With GGA-PBEsol, we obtain for Ga3Al2BN6 in P3m1, No. 156 a ΔHf of -0.81 eV/atom.